crystal  symmetry  case  method  remark  result
aqueous cleavage of the Si-Si bond of Si(OH)F-Si on an edge of a ten-atom cage cut from silicon and capped with H, as on a (100) face (a cluster model of silicon) by acid hydrolysis with H3O⁺  -  3 further explicit waters, etchant at 1 mol/L, a second alternative to the lowest path found, direct path with no adduct  LC-ωPBE-D3(BJ)/SMD//B3LYP-D4  this method missed its lab check; probably too high, as the hydronium must stay beside the bond  Gibbs free energy barrier at 25 °C (largest rise from the reactants or any preceding minimum) 144.0 kJ/mol
Si(110) surface with each topmost Si atom bonded to one H atom  -  etch step (*Si)(*SiH)SiBr2 + HBr(g) → (*SiH)SiBr3 + *SiH (HBr breaking the Si-Si back bond; once the site has reacted with 1 HBr), 1.25 nm² supercell  HSE06-D3(BJ)//r2SCAN+rVV10  its k-points omit Γ, so the gap may be too wide  computed E_gap (thin slab, incl. surface states, before reaction) 2.43 eV; vacuum-referenced highest occupied eigenvalue of the slab prior to the step -5.82 eV; slab LUMO energy vs. vacuum before the reaction step -3.39 eV; computed Eg of the thin slab at the TS, surface states included 1.79 eV; computed band gap of the thin slab with adsorbed products, including surface states 2.53 eV
α-cristobalite SiO2(101) with 4.9 single silanols per nm²  -  C atom (in a molecule with no bond to the surface; bonded to 2 H, O and C; one of 2 alike) of intact adsorbed SiHMe(OEt)2, coverage 0.61 per nm²  r2SCAN ΔSCF on r2SCAN+rVV10 geometries  not checked against measurements  core-level C 1s binding-energy shift (relative to C bonded to 2 H, O and C in gaseous SiHMe(OEt)2) 0.20 eV; initial-state part of the C 1s shift (relative to C bonded to 2 H, O and C in gaseous SiHMe(OEt)2) 0.87 eV; final-state (screening) part of the C 1s shift (relative to C bonded to 2 H, O and C in gaseous SiHMe(OEt)2) -0.67 eV
H2 on Mo(321) with 7.2 preadsorbed Br atoms per nm²  -  1.11 nm² surface supercell  rev-vdW-DF2  this method missed its lab check on clean surfaces; it may split as it lands  ΔΔE_ads vs. clean surface (positive = weaker binding) 0.23 eV
bridged organosilica glass (SiCOH) with 25% CH2 and 75% O bridges (simulated as Si32C16O48H32)  -  one H2 molecule, at one cell's bottleneck, in a ring of 8 Si, 2 C and 6 O atoms, centred 2.17 Å from the nearest atom of the undisturbed glass, closest contact H to H 2.06 Å  r2SCAN+rVV10  not checked against measurements; the glass is a bond-switching model  bottleneck energy of the easiest permeation path through the glass, relative to the permeant in vacuum 0.32 eV; diffusion activation energy ED (maximum along the most favourable pathway through the glass, measured from the most stable site) 0.45 eV; zero-point energy (ZPE) correction to the energy barrier for permeation 0.12 eV
gaseous Pt(vtms)(CO)2  -  name: dicarbonyl(vinyltrimethylsilane)platinum  binary-encounter-Bethe (BEB) theory on G0W0 levels//ωB97X-D3(BJ)  not checked against measurements  electron-impact ionisation rate coefficient for Maxwellian electrons at kT = 2 eV 9.6e-16 m³/s; electron-impact ionisation rate coefficient for Maxwellian electrons at kT = 3 eV 7.2e-15 m³/s; electron-impact ionisation rate coefficient for Maxwellian electrons at kT = 5 eV 4.5e-14 m³/s; electron-impact ionisation rate coefficient for Maxwellian electrons at kT = 10 eV 2.2e-13 m³/s
zinc-blende ZnSe  F-43m  vacancy of Zn next to a vacancy of Zn, charge -2, atom: Se with 1 Se at 2.44 Å and 2 Zn at 2.49 Å, 1.9 Å from the defect  HSE06 ΔSCF on r2SCAN geometries  such values missed their lab check, which had only other elements  Se 3d core-level binding energy shift from the defect-free crystal -0.09 eV
hydroxylated monoclinic HfO2(-111), with 2.3 terminal OH and 2.3 bridging OH per nm²  -  reaction O-H* + NbF5 → O-NbF4* + HF (first ligand exchange), 1.31 nm² cell  transition-state theory on r2SCAN+rVV10  this method missed its lab check on barriers; other bonds change too; the products lie above the transition state  log_10 k(100 °C) for barrier crossing by the adsorbed reactant (k in s⁻¹) -1.1; log_10 k(200 °C) for barrier crossing by the adsorbed reactant (k in s⁻¹) 1.9; log_10 k(300 °C) for barrier crossing by the adsorbed reactant (k in s⁻¹) 3.8; log_10 k(400 °C) for barrier crossing by the adsorbed reactant (k in s⁻¹) 5.1
zeta-diniobium pentoxide  -  B atom occupying a Nb lattice site (BNb)  r2SCAN meta-GGA  -  B–O nearest-neighbour bond length for charge +3 1.37 Å; Δr(B) from the lattice site, q = +3 1.48 Å; B–O nearest-neighbour bond length for charge +2 1.38 Å; Δr(B) from the lattice site, q = +2 1.48 Å; B–O nearest-neighbour bond length for charge -2 1.35 Å; Δr(B) from the lattice site, q = -2 1.13 Å
glassy InGaZnO4  -  reaction In-O + NH3 → In-NH2 + H-O of one molecule with one In-O bond, at one 2.27 Å bond picked for a low product, with the attacked In bonded to 5 O, and the leaving O to 1 Ga, 2 Zn and 1 In at angles of 90°, 95° and 118° to the bond  r2SCAN+rVV10  a learned potential made the glass; other bonds change too; includes a lasting rearrangement of the glass  zero-point energy correction to the pre-reaction complex energy (relative to the free gas and the empty glass) 0.13 eV
Σ3 [1-10] symmetric tilt boundary on (111) planes in RuAl with the CsCl structure  -  0 K tensile test along the boundary normal without Poisson contraction, 28-site bicrystal, smallest width 4.2 Å, boundary separation 12 Å, cutoff energy 450 eV, strain referenced to the pristine bicrystal length, tensile positive  RPBE  not fully relaxed  normal component of stress at 18% extension 16.8 GPa
bare Pt(111)  -  surface Pt atom (bonded to 9 Pt, and to Cl of the adsorbate; 0.1 Å above the adsorbate-free surface's top heavy atom) beside intact adsorbed MoO2Cl2, coverage 0.94 per nm²  r2SCAN+rVV10  partly dissociated, with a bond stretched by over 18%  Pt-Pt bond length (min) 2.76 Å; d_max(Pt–Pt) 2.85 Å; Pt–Cl bond length to the adsorbate 2.34 Å
monoclinic tetraboron carbide  Cm  Bi atom occupying a C lattice site (BiC), at the 2a Wyckoff position with 6 B nearest neighbours, average distance 1.74 Å  r2SCAN meta-GGA  -  Bader charge of the Bi atom in charge state +1 0.30 e; Bader charge of the Bi atom in charge state -1 0.43 e
decomposition of SiH2I2* to SiHI2* + H* on the Co/Si termination of CoSi(100) in the presence of preadsorbed cobalt (20.5 atoms/nm²)  -  1.17 nm² surface supercell  harmonic transition-state theory on r2SCAN+rVV10//rev-vdW-DF2  the same calculation in rev-vdW-DF2 missed its lab check on clean surfaces' barriers; the energy of spin polarization is rev-vdW-DF2's; an adsorbed state may be short-lived; it may split as it lands; the saddle is mainly another motion than the bond's breaking; the slab's lower magnetic state isn't used; further bonds break past the saddle  log10 of the forward rate constant in s⁻¹ at 200 °C 12.0; log10 of the forward rate constant in s⁻¹ at 300 °C 12.1; log10 of the forward rate constant in s⁻¹ at 400 °C 12.2
layered hexagonal (held flat) AlN with Ca on 16.7% of the cation sites and Ti on 16.7% of the cation sites  -  clamped to the wurtzite phase's (0001) plane at 0% biaxial strain, one quasi-random Al32Ca8Ti8N48 cell  r2SCAN+rVV10  -  effective coordination of N atoms 3.3; average bond length of N 1.880 Å
CoSi2(111) (bare, Si-Co-Si termination)  -  surface Si atom (bonded to 4 Co and Si, and to Ti of the adsorbate; 1.5 Å below the adsorbate-free surface's top heavy atom) beside reacted TiBr4 (split into Br3Ti (on Co and Si) and Br (on Co and Si)), areal coverage of 0.91 per square nanometer  r2SCAN+rVV10  other products may be lower  length of the shortest silicon–cobalt bond 2.24 Å; Si-Co bond length (max) 2.33 Å; Si-Si bond distance 2.54 Å; Si–Ti bond length to the adsorbate 2.83 Å
diantimony tritelluride  -  Sb primary knock-on atom (PKA), tetradymite structure, 6-fold coordinated by Te, 140-atom supercell at 0 K, r2SCAN+rVV10 lattice constants, recoil ~3° from [11-20] and 43° from a bond direction, impact parameter 0.2 Å with the Sb atom 4.3 Å ahead, single trajectory at 7.57 eV recoil energy  r2SCAN meta-GGA  not checked against measurements  excess potential energy ΔE_pot over the pristine lattice at the trajectory's highest-energy snapshot 5.91 eV
amorphous indium gallium zinc oxide with an atomic ratio of In:Ga:Zn = 1:3:6  -  Zn atom (bonded to 4 O; 2.89 Å from the defect) at interstitial H (charge +1; as a hydroxyl; nearest metals Zn at 2.3 Å, Zn at 2.4 Å, Zn at 2.8 Å, Zn at 2.9 Å and In at 2.9 Å)  r2SCAN meta-GGA  such values missed their lab check; a learned potential made the glass  QCC C_Q for Zn-67 -20.6 MHz; ηQ 0.50
cubic lithium fluoride  Fm-3m  pure shear stress on the (110) plane in the [1-10] direction  RPBE  the same calculation in r2SCAN missed its lab check; in r2SCAN an instability sets in before the peak  ideal shear strength (first maximum of the true stress) 3.02 GPa
wurtzite AlN  P63mc  Y on Al's site next to interstitial H, charge -1, Cs symmetry  RPBE at r2SCAN's lattice  -  average distance between the defect H atom and 2 neighboring Al atoms 1.781 Å
Sc in place of one Co atom 4.0 Å below the ferromagnetic Co(0001) surface  -  -  BEEF-vdW on rescaled rev-vdW-DF2 geometries  the same calculation in rev-vdW-DF2 missed its lab check on pure metals  Sc_Co defect formation energy (μ_Sc from solid Sc, μ_Co from ferromagnetic bulk Co) 0.13 eV
Ga interstitial at the a-SiO2/a-InGaZnO4 interface, structural model 2  -  2.3 Å into the amorphous SiO2 from interface 2, bonded to 5 O at charge +3, bonded to 1 O at charge +1, Fermi level at the VBM of amorphous InGaZnO4, against α-Ga  r2SCAN meta-GGA  one site in one model; not checked against measurements  defect formation energy in charge state +1 -1.50 eV
Si–H bond oxidation in SiH2(OH)-H by aqueous H2O2  -  with 3 extra water molecules treated explicitly, 1 mol L⁻¹ etchant, oxidation via a multistep mechanism  ωB97M-V/SMD//B3LYP-D4  this method missed its lab check  gas-phase ΔEel part of the activation Gibbs energy at 25 °C 23.1 kJ/mol; contribution of implicit solvation to the free energy of activation at 25 °C 44.7 kJ/mol; zero-point vibrational energy (ZPVE) contribution to the Gibbs energy of activation at 25 °C -0.3 kJ/mol; thermal enthalpy term in the activation free energy at 25 °C -4.2 kJ/mol; -TΔS term in the Gibbs free energy barrier at 25 °C 53.0 kJ/mol
SiO2 layer on the (110) surface of silicon  -  Si atom (bonded to 3 Si at 2.35 to 2.41 Å; 2.1 Å from the defect's centre; 8.7 Å into the Si from the interface) at a Si vacancy (charge -1; spin moment 1 μB; 8.6 Å into the Si from the interface) in a stack  HSE06 ΔSCF  atoms' shifts narrowly missed their lab check; one small model of the interface; the mean of any spin-split line; the frozen core made Si's shifts 12% too large in test molecules  Si 2p CLS vs. the same atom with the defect absent -1.01 eV